Mg6SeTe5 in R3, No. 146 / MACE-MPA-0+D3(BJ) (machine-learned potential) / formation energy -0.88 eV per atom
cubic antiperovskite Mg3NAs, P = 10 GPa / DFT-PBEsol / atomic volume 13.6 A^3/atom
TiMo5Pt2 in P-4m2, No. 115 / PET-OMat-S (machine-learned potential) / atomic volume 15.7 A^3/atom
plumbous chloride in Fm-3m, No. 225 / HSE06+BSE / refractive index at λ = 589 nm from the Bethe–Salpeter equation 2.435 [experiment: PbCl2 (Pnma): refractive index 2.199 (298 K)]
PbGe3Si2N8 in R-3m, No. 166 / DFT (r2SCAN) / conduction-band effective mass 0.29 mₑ
CuAlGaS3Br in Cm, No. 8 / DFT (r2SCAN) / lattice parameter a 12.46 Å / cell length b 3.694 Å / cell parameter along the c axis 6.644 Å / density 3.698 g/cm³ / mean nearest-neighbour (NN) spacing 2.264 Å / conventional unit cell angle β 98.97 degrees
InAu2Sb in P1, No. 1 / HISS+SOC / calculated VBM–CBM gap 0.00 eV
Sc3RhNi2 in P4/mmm, No. 123 / DFT (r2SCAN) / intrinsic resistivity at 300 K 9.2 μΩ-cm
anhydrous copper nitroprusside (FeCuC5N6O), under biaxial strain of +1.2% in the (001) plane / DFT (r2SCAN) (remark: without LO-TO splitting) / maximum zone-center phonon frequency (no LO-TO splitting) 2258 cm-1
CaZn3S2Se2 in Amm2, No. 38 / hybrid DFT (HSE06) / atomic volume 23.0 A^3/atom
Mg4IrCu in I422, No. 97, P = 10 GPa / HISS / electronic DOS in a window of about ±0.2 eV centered on the Fermi energy 0.117 states/eV per atom
HgSiN2 in I-42d, No. 122 / DD-RSH-CAM / calculated lowest direct bandgap 2.638 eV
rhombohedral perovskite LaCuO3, +1.2% uniaxial strain parallel to [11-20] / MS2 / electronic DOS in a window of about ±0.2 eV centered on the Fermi energy 0.255 states/eV per atom
SrPd2SiAs in I4mm, No. 107 / hybrid DFT (HSE06) / formation energy -0.90 eV per atom
ditantalum silicide in I4/mcm, No. 140, under biaxial strain of -2.4% in the (110) plane / hybrid DFT (HSE06) / calculated VBM–CBM gap 0.00 eV [experiment: unstrained Ta2Si (I4/mcm): band gap 0 eV (metallic, no gap)]
AlB3P2Sb2 in Cmm2 / DFT-PBEsol (remark: without LO-TO splitting) / maximum zone-center phonon frequency (no LO-TO splitting) 619 cm-1
HfPtNiGa in P-6m2, No. 187 / DFT (r2SCAN) / phonon-limited in-plane resistivity ρ_ab at 300 K 18.18 μΩ-cm / e-ph resistivity at 300 K (I ∥ c) 57.52 μΩ-cm / electron-phonon interaction constant lambda 0.391 / electronic mean free path at T = 300 K 6.689 nm
YPdAs in P-6m2, No. 187 / DFT (r2SCAN) / atomic volume 20.2 A^3/atom
VNiIrPt in Pmmm, No. 47 / PET-OMat-S (machine-learned potential) / lowest zone-center optical phonon frequency (negative if imaginary) 78.61 cm-1
Y6Al2C in Fm-3m, No. 225 / SevenNet-l3i5 (machine-learned potential) / bulk modulus B_0 55 GPa
6H-ZnS in P63mc / PET-OMAD-S (machine-learned potential) / formation energy -0.83 eV per atom [experiment: ZnS (phase not stated): formation enthalpy -205.98 kJ/mol (298.15 K)]
PtN2 in Pa-3, +2.4% biaxial strain in the (001) plane, other dimensions held / DFT-PBEsol / strain energy E_s 26.58 meV per atom / average in-plane normal stress (+ tensile, − compressive) 17.88 GPa
C49 zirconium disilicide, P = 9 GPa / hybrid DFT (HSE06) / electronic DOS in a window of about ±0.2 eV centered on the Fermi energy 0.180 states/eV per atom
Ni6InSb in P-6m2, No. 187 / PET-OMat-S (machine-learned potential) / atomic volume 12.9 A^3/atom
CuMgZnAlS4 in I-4, No. 82 / DFT-PBEsol / direction-averaged optical dielectric constant 5.908 / long-wavelength index of refraction (isotropic average) 2.431 / Δn (n_e − n_o) -0.030
Au6TeSe6 in R-3m, No. 166 / DFT (r2SCAN) / lowest zone-center optical phonon frequency (negative if imaginary) -39.39 cm-1
AcRhH6 in R-3m, No. 166, under biaxial strain of -1% in the (0001) plane / hybrid DFT (HSE06) / calculated VBM–CBM gap 3.15 eV
Ba2SbBr in P4/mmm / DFT (LDA) / electronic DOS in a window of about ±0.2 eV centered on the Fermi energy 0.140 states/eV per atom
HfCoNiSi3 in R3m, No. 160, P = 2 GPa / hybrid DFT (HSE06) / atomic volume 14.2 A^3/atom
CaYLiS3 in C2/m, No. 12 / DFT-PBEsol / Debye temperature from elastic constants 414.7 K
TiTaCu in P4/nmm, No. 129, P = 9 GPa / r2SCAN+SOC / electronic DOS in a window of about ±0.2 eV centered on the Fermi energy 0.873 states/eV per atom
CaPtSe6 in P-1, No. 2 / DFT-PBEsol / formation energy -0.45 eV per atom